Calculated properties

With r2SCAN+rVV10 and r2SCAN, we obtain for Cd2MgSe4Zn [I-4] a maximum squared thickness-shear coupling factor of 2.0 %, a maximum e_31,f of a clamped film of 0.22 C/m² and an energy-harvesting figure of merit FOM_max of 0.6 GPa.
With r2SCAN+rVV10 and r2SCAN, we obtain for SbScSe3 [R3m] a maximum squared thickness-shear coupling factor of 9.9 %, a maximum e_31,f of a clamped film of 1.41 C/m² and an energy-harvesting figure of merit FOM_max of 4.1 GPa.
Calculations on GeMoO4 [I41md] with r2SCAN+U and HSE06 yield a maximum squared thickness-shear coupling factor of 0.3 %, a maximum e_31,f of a clamped film of 0.37 C/m² and an energy-harvesting figure of merit FOM_max of 0.8 GPa.
Calculations on GaAlN2 [P3m1] with r²SCAN yield a maximum squared thickness-shear coupling factor of 3.3 %, a maximum e_31,f of a clamped film of 0.74 C/m² and an energy-harvesting figure of merit FOM_max of 6.2 GPa.
Calculations on FO2ScSn [P4mm] with r²SCAN yield a maximum squared thickness-shear coupling factor of 19.2 %, a maximum e_31,f of a clamped film of 1.60 C/m² and an energy-harvesting figure of merit FOM_max of 21.9 GPa.
With r²SCAN, we obtain for O8Sb3Ta [Pc] a maximum squared thickness-shear coupling factor of 3.8 %, a maximum e_31,f of a clamped film of 1.89 C/m² and an energy-harvesting figure of merit FOM_max of 6.3 GPa.
Calculations on MgO6WZn2 [R3] with r²SCAN yield a maximum squared thickness-shear coupling factor of 5.3 %, a maximum e_31,f of a clamped film of 1.04 C/m² and an energy-harvesting figure of merit FOM_max of 3.7 GPa.
With r2SCAN+U and HSE06, we obtain for Bi2MgMnO6 [R3] a maximum squared thickness-shear coupling factor of 28.8 %, a maximum e_31,f of a clamped film of 3.65 C/m² and an energy-harvesting figure of merit FOM_max of 23.2 GPa.
With r²SCAN, we obtain for ordered Mg0.25Zn0.75S [P-43m] a maximum squared thickness-shear coupling factor of 1.1 %, a maximum e_31,f of a clamped film of 0.18 C/m² and an energy-harvesting figure of merit FOM_max of 0.5 GPa.
With r²SCAN, we obtain for N6WZr3 [Cmc21] a maximum squared thickness-shear coupling factor of 0.6 %, a maximum e_31,f of a clamped film of 0.61 C/m² and an energy-harvesting figure of merit FOM_max of 1.5 GPa.
With r2SCAN+rVV10 and r2SCAN, we obtain for Ba2HoInSe5 [Cmc21] a maximum squared thickness-shear coupling factor of 0.6 %, a maximum e_31,f of a clamped film of 0.23 C/m² and an energy-harvesting figure of merit FOM_max of 0.49 GPa.
With r²SCAN, we obtain for O9Se3Te [Cc] a maximum squared thickness-shear coupling factor of 10.6 %, a maximum e_31,f of a clamped film of 0.51 C/m² and an energy-harvesting figure of merit FOM_max of 2.0 GPa.